First-principles data

Formula; Space group; System; Method; Remark; Result
4H-SiC; P6_3mc; pair made of a Cl-for-C substitution and a Si-on-C antisite, 4H polytype, charge +1, Cs symmetry, atom: the defect's Si, with 4 Si as neighbours; r2SCAN meta-GGA; the structure may be metastable in r2SCAN; "on-site force constant (stiffest axis, with all other atoms held) 31.5 eV/Å²; on-site force constant (middle axis, with all other atoms held) 29.2 eV/Å²; on-site force constant (softest axis, with all other atoms held) 23.4 eV/Å²"
an antiparallel bilayer of ZrSe2 sliding from AbC AcB to AbC BaC stacking; -; at +2% biaxial strain, sites lettered from the bottom, anions in capitals; optB86b-vdW; "not checked against measurements; sensitive to the choice of valence shells"; "interlayer binding energy 20.63 meV/Å²; sliding barrier 13.57 meV per unit cell; sliding barrier per area 1.064 meV/Å²; peak interlayer shear stress 242 MPa"
gas-phase dissociative ionization e⁻ + AlMe3(CO) → AlMe2(CO) + CH3⁺ + 2 e⁻; -; -; PBE0-D3(BJ)//ωB97X-D3(BJ); not checked against measurements; thermochemical threshold energy at 0 K 12.78 eV
amorphous InGaZnO4 of low density (5.24 g/cm³); -; "In atom (neighbours O at 2.11, 2.12, 2.12, 2.22 and 2.24 Å; nearest metal Ga at 3.35 Å; 4.34 Å from the defect) at an O vacancy (charge +1; the missing O was bonded to 1 In, 1 Ga and 2 Zn; nearest metals In at 1.9 Å, Zn at 2.3 Å, Zn at 2.4 Å, Ga at 2.7 Å and Zn at 3.6 Å)"; HSE06 on r2SCAN geometries; "a learned potential made the glass; this form is never the stable one in HSE06"; "net s spin on the atom (in its PAW sphere) 0.002 electrons; net p spin on the atom (in its PAW sphere) 0.000 electrons; net d spin on the atom (in its PAW sphere) 0.000 electrons"
gas-phase reaction Rh(acac)3 → Rh(acac)2(CH3) + CH3C(O)CHCO; -; acac: acetylacetonate; r2SCAN-D4//PBE0-D3(BJ); "the same calculation in ωB97M-V missed its lab check on main-group barriers; a bond opens before this saddle, over an unknown barrier"; activation enthalpy at 298 K (one step) 225.3 kJ/mol
the reaction BN(CH3)2* → N(CH3)2* + B* on Mo(111); -; -; harmonic transition-state theory on r2SCAN+rVV10//rev-vdW-DF2; the same calculation in rev-vdW-DF2 missed its lab check on barriers; "log10 of the forward rate constant in s⁻¹ (200 °C) 1.9; log10 of the forward rate constant in s⁻¹ (300 °C) 3.9; log10 of the forward rate constant in s⁻¹ (400 °C) 5.3"
scission of surface-bound NH2NH into surface-bound NH2 and NH on Cu(111); -; -; RPBE//rev-vdW-DF2; -; activation barrier from the adsorbed reactant 1.00 eV
O2 dissociation (O2* → 2 O*) on Ir(111) with 2.9 preadsorbed CH2CHCH2 per nm²; -; 1.03 nm² cell; harmonic transition-state theory on optB88-vdW//rev-vdW-DF2; "the same calculation in rev-vdW-DF2 missed its lab check on clean surfaces' barriers; any barrier to entering the layer is left out"; log10 of the reaction probability per collision from the gas (300 °C, if the layer doesn't block it) 0.0